First-principles data

compound, space group, system, method, remark, result
wurtzite AlN, P63mc, "Mo on Al's site, charge +1, spin 1, about C3v symmetry, nucleus: N with 3 Al at 1.91 Å and 1 Mo at 2.06 Å, 2.06 Å from the atom with the most spin", r2SCAN on HSE06 geometries, in a test radical the isotropic part was over 25% off the all-electron value, isotropic ¹⁴N hyperfine coupling a 0.29 MHz; axial ¹⁴N hyperfine coupling b (A∥ = a + 2b) -1.08 MHz
h-BN, P63/mmc, "Be on B's site next to C on B's site, at the measured lattice, charge -1, spin 1/2, about Cs symmetry, nucleus: N with 1 C at 1.42 Å and 2 B at 1.44 to 1.48 Å, 1.42 Å from the atom with the most spin", HSE06, -, isotropic ¹⁴N hyperfine coupling a -8.02 MHz; axial ¹⁴N hyperfine coupling b (A∥ = a + 2b) 0.55 MHz; quadrupole coupling eQVzz/h of ¹⁴N 2.31 MHz; field-gradient asymmetry η 0.20; net spin on the atom (in its Voronoi cell) 0.014 electrons; net s spin on the atom (in its PAW sphere) -0.003 electrons